Calculated properties

1. diamond cubic Si in Fd-3m, Cu on Si's site, charge -2, spin 1/2, about Cs symmetry, nucleus: Si with 4 Si at 2.36 to 2.37 Å, 5.72 Å from the atom with the most spin, mean of 2 alike: PBEsol on HSE06 geometries (remark: the isotropic part lacks core polarization) isotropic part of the ²⁹Si hyperfine tensor -23.7 MHz, ²⁹Si anisotropic HFCC A$_{aniso}$ (A∥ = A$_{iso}$ + 2A_aniso) -3.86 MHz